Computed values

Compound & Space group & Theory & Remark & Result \\
\hline
Sc4In2YN7 & R3m & r2SCAN & - & hole mass (harmonic mean over directions) 0.420 m_e \\
Tl2PdBr6 & Fm-3m, cubic & LDA & doubtful: the gap is so narrow that the bands may be inverted & hole mass (harmonic mean over directions) 1.133 m_e \\
SnBaNa2Br6 & R3, rhombohedral & r2SCAN & doubtful & hole mass (harmonic mean over directions) 2.913 m_e \\
HfSi2S6 & P-31m, trigonal & TASK & - & hole mass (harmonic mean over directions) 0.820 m_e \\
LuAl3O6 & R3 & r2SCAN+D3(BJ)-ATM & doubtful & hole mass (harmonic mean over directions) 2.449 m_e \\
GeSiS2Se2 & C2, monoclinic & LDA & doubtful & hole mass (harmonic mean over directions) 0.990 m_e \\
MgHg2Be3S6 & Cm & PBEsol & - & hole mass (harmonic mean over directions) 0.645 m_e; shear modulus (Hill average) 31.70 GPa; Young's modulus (Hill average) 83.24 GPa; highest zone-centre vibration of the computed cell 599.3 cm⁻¹; Poisson's ratio (Hill average) 0.313; longitudinal speed of sound in a polycrystal 4.923 km/s \\
Sn2SrN2 & R-3m, rhombohedral & vdW-DF2 & - & hole mass (harmonic mean over directions) 0.308 m_e; shear modulus (Hill average) 14.41 GPa; Young's modulus (Hill average) 37.31 GPa; elastic constant C11 101.1 GPa; elastic constant C12 42.43 GPa \\
Bi2Au2Rb3Cs & Pm, monoclinic & PBEsol & doubtful & hole mass (harmonic mean over directions) 1.292 m_e \\
HgCd3Se2Te2 & P3m1, trigonal & r2SCAN & doubtful: the gap is so narrow that the bands may be inverted & hole mass (harmonic mean over directions) 0.122 m_e \\
AlGa4ScSb6 & P3m1, trigonal & r2SCAN & - & hole mass (harmonic mean over directions) 0.171 m_e \\
TaIrSn & F-43m & LDA & - & hole mass (harmonic mean over directions) 0.678 m_e; shear modulus (Hill average) 81.42 GPa; Young's modulus (Hill average) 216.1 GPa; elastic constant C11 304.4 GPa; elastic constant C12 160.1 GPa \\